{"formula": "NiIr3", "sg": "I4/mmm", "case": "dilute Sr solute", "xc": "r2SCAN meta-GGA", "E_sol(Sr) [eV]": 3.23, "solution energy of Sr referenced to its chemical potential at saturation [eV]": 4.36, "volume change per Sr solute atom [Å3]": 12.2}
{"formula": "trigonal MoHf2C3", "sg": "P-3m1, trigonal", "case": "isolated Sr solute atom", "xc": "r2SCAN meta-GGA", "E_sol(Sr) [eV]": 3.61, "solution energy of Sr referenced to its chemical potential at saturation [eV]": 3.92, "volume change per Sr solute atom [Å3]": 9.7}
{"formula": "HfZr3C4", "sg": "Pm-3m", "case": "dilute Sr solute", "xc": "r2SCAN meta-GGA", "E_sol(Sr) [eV]": 4.09, "solution energy of Sr referenced to its chemical potential at saturation [eV]": 4.38, "volume change per Sr solute atom [Å3]": 10.9}
{"formula": "orthorhombic Ti2HfC3", "sg": "Immm, orthorhombic", "case": "isolated Sr solute atom", "xc": "r2SCAN meta-GGA", "E_sol(Sr) [eV]": 5.61, "solution energy of Sr referenced to its chemical potential at saturation [eV]": 5.90, "volume change per Sr solute atom [Å3]": 9.8}
{"formula": "monoclinic ZrHf5N5", "sg": "C2/m, monoclinic", "case": "isolated Sr solute atom", "xc": "r2SCAN meta-GGA", "E_sol(Sr) [eV]": 2.17, "solution energy of Sr referenced to its chemical potential at saturation [eV]": 2.17, "volume change per Sr solute atom [Å3]": 8.5}
{"formula": "monoclinic Ti4C3", "sg": "C2/m, monoclinic", "case": "isolated Sr solute atom", "xc": "r2SCAN meta-GGA", "E_sol(Sr) [eV]": 4.79, "solution energy of Sr referenced to its chemical potential at saturation [eV]": 4.79, "volume change per Sr solute atom [Å3]": 11.9}
{"formula": "monoclinic Hf5ScN5", "sg": "C2/m, monoclinic", "case": "isolated Sr solute atom", "xc": "r2SCAN meta-GGA", "E_sol(Sr) [eV]": 2.39, "solution energy of Sr referenced to its chemical potential at saturation [eV]": 2.39, "volume change per Sr solute atom [Å3]": 9.4}